DFT results

| Crystal | Space group | Case | Theory | Remark | Result |
|---|---|---|---|---|---|
| Cs2PbF2I4 | I4/mmm | - | mBJ | doubtful | direction-averaged hole mass mh (harmonic mean) 1.098 m_e |
| Sr₄MgTe₅ (strontium magnesium telluride) | I4/mmm, #139 | - | r2SCAN | - | direction-averaged hole mass mh (harmonic mean) 0.439 m_e |
| CB₄Cl₆O | R3m, #160 | - | r²SCAN+D3(BJ) | doubtful: the result may have an error that comes from the set-up or the analysis | direction-averaged hole mass mh (harmonic mean) 6.166 m_e |
| La₂Cs₂TeSe₃ | P3m1, #156 | biaxially strained by +2% in the (112̄0) plane | PBEsol | - | direction-averaged hole mass mh (harmonic mean) 0.687 m_e; strain energy 5.181 meV/atom; average in-plane stress (σxx + σyy)/2 (tensile > 0) 1.149 GPa |
| HfSn₄Se₁₀ (hafnium tin selenide) | P3̄m1, #164 | - | EV93 | - | direction-averaged hole mass mh (harmonic mean) 0.325 m_e |
| CsCN | R3m, #160 | - | LDA | - | direction-averaged hole mass mh (harmonic mean) 1.824 m_e |
| C7H9NO2S | P1 | +1.5% biaxial strain in the (100) plane, other dimensions held | rVV10 | doubtful: the cell isn't fully relaxed | direction-averaged hole mass mh (harmonic mean) 5.016 m_e; strain energy 0.388 meV/atom; average in-plane stress (σxx + σyy)/2 (tensile > 0) 0.531 GPa |
| Rb₂Na₃Br₅ (rubidium sodium bromide) | C2/m, #12 | uniaxial strain ε = +0.5% along [001] | r2SCAN | - | direction-averaged hole mass mh (harmonic mean) 1.398 m_e; strain energy 0.046 meV/atom; uniaxial stress (+ tensile, − compressive) 0.118 GPa |
| InBPAs | Pmn21 | - | SCAN | - | direction-averaged hole mass mh (harmonic mean) 0.211 m_e |
| Cs4Ag2PAs | Amm2 | -1.6% biaxial strain in the (100) plane | PBEsol | - | direction-averaged hole mass mh (harmonic mean) 0.837 m_e; strain energy 2.180 meV/atom; average in-plane stress (σxx + σyy)/2 (tensile > 0) -0.625 GPa |
| C17H10N5O8Se4 | P-1 | - | rVV10 | doubtful | direction-averaged hole mass mh (harmonic mean) 2.398 m_e |
| C4H10 | P21/c | at 2 GPa | mTASK | doubtful | direction-averaged hole mass mh (harmonic mean) 2.389 m_e |